r2SCAN with half a core hole predicts that an O atom (neighbours Ga at 1.95 Å (which has 5 O), In at 2.05 Å (5 O), In at 2.15 Å (6 O), In at 2.35 Å (4 O); 2.9 Å from the defect) at an O vacancy (charge 0; the missing O was bonded to 3 In and 1 Zn; nearest metals Zn at 1.6 Å, In at 1.9 Å, In at 2.5 Å, In at 2.9 Å and In at 3.1 Å) in amorphous oxide with a metal composition of In:Ga:Zn = 3:1:2 (convolved with a 1 eV broadening function, energies calibrated on the observed peak of ZnO) (remark: such values missed their lab check; a learned potential made the glass; it may ionize in a larger cell) has an oxygen K-edge photoabsorption onset (defined by σ reaching 0.25 Mb) of 531.65 eV, an O K-edge XAS centroid (528–548 eV) of 538.70 eV, an O K-edge XANES peak energy (peak 1 of 3) of 533.8 eV, an energy of the 2nd of 3 peaks in the O K-edge XANES of 536.2 eV and a position of the 3rd of 3 oxygen K-edge X-ray absorption peaks of 539.7 eV.
DFT-HSE06 gives an O vacancy with added N near the interface of amorphous HfO2 on amorphous In3GaZn2O8 (2.9 Å into the amorphous In3GaZn2O8 from interface 1) (remark: one site in one model; includes a wider rearrangement of the stack; a lower structure may be missing; not checked against measurements) a defect passivation energy, N2 molecule reference, mid-gap Fermi level of amorphous In3GaZn2O8 (negative = energy released) of 3.14 eV and a passivation reaction energy with NH3 as source and 3/2 H2 as by-product, EF at mid-gap of amorphous In3GaZn2O8 (negative if exothermic) of 4.25 eV.
RPBE on r2SCAN geometries predicts that Mo migration by the vacancy mechanism in Nb [Im-3m] (on Nb's site, paired with a vacancy of Nb) (remark: not checked against measurements) has a barrier to long-range 3D migration of 1.16 eV, an energy of the highest solute–vacancy exchange transition state above the lowest-energy solute–vacancy pair of 1.16 eV and a solute–vacancy binding energy (positive = attractive) of 0.09 eV.
r2SCAN+rVV10 predicts that Sr on W's site in 2H-WS2 [P63/mmc] (remark: a lower state may be missing; the spin is unsure) has an unpaired-spin count for q = -1 of 1 and a Sr local moment for q = -1 (PAW sphere) of 0.05 μ_B.
rev-vdW-DF2 gives SiBr4 adsorbed on Si-terminated tetragonal MoSi2(112) a ΔZPE of adsorption of 0.02 eV, a net QTAIM charge on the adsorbate of -0.02 e, a change in work function due to adsorption of one adsorbate per 1.24 nm² of -0.21 eV and a largest harmonic frequency of the adsorbed species of 470 cm^-1.
DFT-HSE06 predicts that interstitial O in amorphous In-Ga-Zn-O with an In:Ga:Zn atomic ratio of 1:1:2 (at a site where it rests at charge 0 as a peroxide ion, with O bonded to Zn at 1.98 Å, In at 2.30 Å, In at 2.33 Å, and O bonded to Zn at 2.05 Å, Zn at 2.30 Å) (remark: a learned potential made the glass; not checked against measurements, and a related check on crystals missed; a single hole may be bound too weakly; one site in one model) has a (0/−1) CTL below the CBM of 1.09 eV, a (−1/−2) CTL below the CBM of 1.58 eV, a (0/−1) CTL above the VBM of 1.34 eV and a (−1/−2) CTL above the VBM of 0.85 eV.
DFT-r2SCAN predicts that a N interstitial defect in C [Fd-3m] (q = +1) has a dNN(N–C) of 1.26 Å, a N–C stretching force constant for the nearest C atom of 67.1 eV/Å², a N–C distance (2nd to 3rd nearest C atoms) of 1.40 Å and a N–C stretching force constant for the 2nd to 3rd nearest C atoms of 26.6 eV/Å².
PBEsol ΔSCF on r2SCAN+rVV10 geometries gives an O atom (bonded to C, and to Al of the surface; accepting an H bond from O) of intact adsorbed acetylacetone (enol) on bare RuAl(110) (coverage 1.00 per nm²) (remark: its lab check passed, but had no case like this) an O 1s core-electron binding energy (CEBE) from EF on a scale anchored to one measured line of 531.09 eV.
RPBE on r2SCAN geometries gives the GSF structure at u = ½ of 1/3[1-100] on the (0001) plane of hcp Ti0.917Al0.083 (random alloy) (in the absence of segregation) (remark: not checked against measurements) a generalised stacking-fault energy (GSFE) of 285 mJ/m².
RPBE ΔSCF on r2SCAN+rVV10 geometries gives a C atom (in C4F5; bonded to F and C, and to O of the surface) of reacted hexafluorobutadiene (split into F (on Ru) and C4F5 (on O and Ru)) on Ru(0001)-(2×2) with 0.25 ML of O in hcp sites (0.99 nm⁻² coverage) (remark: its lab check passed, but had no case like this; other products may be lower) a C 1s core-electron binding energy (CEBE) from EF on a scale anchored to one measured line of 287.51 eV.
transition-state theory on optB88-vdW//r2SCAN+rVV10 gives the reaction RuCpEt(CO)2 → Ru(C5H5)Et(CO)* + CO (RuCpEt(CO)2 = dicarbonyl(cyclopentadienyl)(ethyl)ruthenium) at a full inhibitor layer of bis(dimethylamino)dimethylsilane (bound by SiMe2(NMe2)2 + H* → SiC4H12N* + C2H7N; 0.7 per nm²) on methylated amorphous SiO2 (a model of SiOCH), with 2.8 Si-CH3 and 1.4 OH per nm² (1.45 nm² cell, gas at 10 Pa) (remark: not checked against measurements; from a constrained structure, not a true saddle; one patch of a glass that a learned potential made; the slab may have a lower form; with estimated vibrations) a log10 of the surface reaction rate constant relative to the adsorbed state, k in s⁻¹, T = 250 °C of -14.3.
r2SCAN+rVV10 predicts that Ta substitution at Mo paired with a neighbouring H adatom, free-standing 2D 2H-MoTe2 (remark: the same atoms are lower as another defect; a lower bound, as the guest's own compounds aren't counted; not checked against measurements) has a neutral defect formation energy under Mo-rich conditions (Ta referenced to bcc Ta, H to H2 gas) of 0.32 eV and a neutral defect formation energy under Te-rich conditions (Ta referenced to bcc Ta, H to H2 gas) of -0.35 eV.
PBE0-D3(BJ) on r2SCAN+rVV10 geometries gives the reaction Si-C + NH3 → Si-NH2 + H-C of one molecule with one Si-C bond in hydrogen-free silicon oxycarbide glass with 9 atomic percent carbon (simulated as Si42C10O64) (Si–C 1.89 Å, one bond taken as typical, target Si linked to 3 O and 1 C, outgoing C linked to 4 Si at 107°/114°/117° to the bond) (remark: not checked against measurements; the glass is a bond-switching model; other bonds change too) an E(pre-reaction complex) − E(empty glass) − E(free molecule) of -0.02 eV.
HSE06 on r2SCAN geometries predicts that an In atom (bonded to 6 O; 3.34 Å from the defect) at an O vacancy (charge +2; the missing O was bonded to 2 In and 2 Zn; nearest metals In at 2.0 Å, Zn at 2.5 Å, In at 2.6 Å, Zn at 3.1 Å and Zn at 3.3 Å) in amorphous InGaZnO4 of low density (5.53 g/cm³) (remark: such values missed their lab check, which had only other elements; a learned potential made the glass; includes a lasting rearrangement of the glass) has a C_Q (e²qQ/h) of ¹¹⁵In of -283 MHz.
LC-ωPBE gives oxygen vacancy near the a-SiO2/a-InGaZnO4 interface (model 2) (1.8 Å into the amorphous SiO2 from interface 1, total charge 0, reaction: Si-Si + a free H atom → Si• + H-Si, or a bridge of H) (remark: one path at one site in one model; may include a change elsewhere in the stack; not checked against measurements) a forward energy barrier of 0.07 eV, an energy of the transition state relative to the final state of 2.65 eV and a reaction energy ΔEr (EFS − EIS) of -2.58 eV.
B2GP-PLYP-D3(BJ)//ωB97X-D3(BJ) predicts that Cl⁺ fragment ion production via e⁻ + CHCl3 → CHCl2 + Cl⁺ + 2e⁻ in the gas phase (remark: this method's mean absolute error is over its lab check's limit) has a 0 K thermochemical threshold energy of 15.94 eV.